First-principles data

chalcopyrite copper aluminum diselenide, Cl_{Se} defect, sublattice concentration 1/16 | r2SCAN | substitutional energy 1.71 eV
PtSeTe in P3m1, As substituting for Se, 1 in 9 | PBE+D3(BJ) | substitutional energy 0.15 eV
ZrOS in P213, Sb substituting for S, 1 in 8 | WC (remark: doubtful: it includes the strain energy of another functional's geometry) | substitutional energy 4.25 eV
cubic strontium titanate, F_{O} defect, sublattice concentration 1/24 | r2SCAN+D3(BJ)-ATM (remark: doubtful) | substitutional energy -0.45 eV
SrCd₂PAs in P4mm, Ga_{Cd} defect, sublattice concentration 1/12 | PBE (remark: doubtful: it includes the strain energy of another functional's geometry) | substitutional energy 0.49 eV
zinc blende silicon carbide, P_{C} defect, sublattice concentration 1/27 | vdW-DF-C09 (remark: doubtful: it includes the strain energy of another functional's geometry) | substitutional energy 2.09 eV
CuPt-ordered Ga2AsSb in R3m, Al substituting for Ga (next to 3 As and 1 Sb), 1 in 14 | PBE (remark: doubtful: it includes the strain energy of another functional's geometry) | substitutional energy -0.17 eV
rhombohedral KO3Br in R3m, no. 160, Rb at the K position, site fraction 1/7 | PBEsol | substitutional energy -0.03 eV
HfNbC₂ in Pmmm, Y_{Hf} defect, biaxial ε∥ = +0.8% in (100) ({110} in cubic indices), 1/8 substitution | r2SCAN (remark: doubtful: it includes the strain energy of another functional's geometry) | substitutional energy 1.73 eV
cubic sodium tungstate, Nb_{W} defect, sublattice concentration 1/4 | PBE (remark: doubtful) | substitutional energy 1.30 eV
NaLiTa₂O₆ in R3, Mg_{Na} defect, sublattice concentration 1/4 | LDA (remark: doubtful: it includes the strain energy of another functional's geometry) | substitutional energy -0.33 eV
cuprostibite (dicopper antimonide), Ga_{Sb} defect, sublattice concentration 1/8 | PET-OMat-S (machine-learned potential) | substitutional energy 0.09 eV
δ-TiH2 in Fm-3m, Sn substituting for Ti, 1 in 16 | PBEsol | substitutional energy 4.65 eV
HfTaNbC₃ in I4mm, Mo_{Nb} defect, sublattice concentration 1/5 | PBE | substitutional energy 1.43 eV
Rb₃Cr₂Cl₉ in P6₃/mmc, W_{Cr} defect, sublattice concentration 1/4 | r2SCAN+rVV10 (remark: doubtful) | substitutional energy 2.58 eV
ZnAl2 in P-3m1, In substituting for Al (next to 12 Al), 1 in 16 | PBEsol | substitutional energy 0.73 eV